DFT results

| compound | space group | system | theory | result |
|---|---|---|---|---|
| HfTiNbSi6 | Cm | neutral Si vacancy (next to 4 Hf, 1 Nb and 4 Si), 36-atom cell | HSE03 | near-Fermi-level density of states (DOS, window half-width ≈ 0.4 eV) 0.517 states/eV per atom |
| C2GeSi13 | Cm | neutral carbon on the silicon site (C_Si) (site 6 of 10), 32-atom cell | SCAN+rVV10 | near-Fermi-level density of states (DOS, window half-width ≈ 0.4 eV) 0.085 states/eV per atom |
| Hf4N2Si | Cmcm | neutral native hafnium interstitial (Hf_i), 42-atom cell | r2SCAN+SOC | near-Fermi-level density of states (DOS, window half-width ≈ 0.4 eV) 0.346 states/eV per atom |
| Cu2PS4 | I-42m | arsenic atom occupying a phosphorus lattice site (As_P), 1 in 8 | MS0 | near-Fermi-level density of states (DOS, window half-width ≈ 0.4 eV) 0.716 states/eV per atom |
| Au5Sb2Sn2 | C2/m | - | r²SCAN | near-Fermi-level density of states (DOS, window half-width ≈ 0.4 eV) 0.369 states/eV per atom |
| HfO12W4 | I4/mmm | - | GGA-PBEsol | near-Fermi-level density of states (DOS, window half-width ≈ 0.4 eV) 0.282 states/eV per atom |
| Ca2GaIr2Si | P4mm | magnesium atom occupying a calcium lattice site (Mg_Ca) (8-fold site), 1 in 8 | SOGGA | near-Fermi-level density of states (DOS, window half-width ≈ 0.4 eV) 0.378 states/eV per atom |
| Co3Fe2 | P-6m2 | iridium atom occupying a cobalt lattice site (Ir_Co) (site 4 of 4), 16.7% Ir | HSE | near-Fermi-level density of states (DOS, window half-width ≈ 0.4 eV) 0.490 states/eV per atom; spin polarization near the Fermi level -45.43 %; net spin magnetic moment per cell 22.98 Bohr magnetons; highest spin moment of any atom 3.241 Bohr magnetons |
| Sr2TiPd3As4 | P-4m2 | Ba substituting for Sr, 25% Ba | optB86b-vdW | near-Fermi-level density of states (DOS, window half-width ≈ 0.4 eV) 0.514 states/eV per atom |
| SSc2 | P4/nmm | neutral oxygen interstitial (O_i), 24-atom cell | r2SCAN+D3(BJ) | near-Fermi-level density of states (DOS, window half-width ≈ 0.4 eV) 0.712 states/eV per atom |
| As2BiSb3Y6 | P-1 | selenium atom occupying an antimony lattice site (Se_Sb) (site 2 of 2), 1 in 12 | HSE | near-Fermi-level density of states (DOS, window half-width ≈ 0.4 eV) 0.108 states/eV per atom |
| Co3V | Pm-3m | niobium atom occupying a cobalt lattice site (Nb_Co), 1 in 24 | GGA-PBEsol | near-Fermi-level density of states (DOS, window half-width ≈ 0.4 eV) 1.045 states/eV per atom |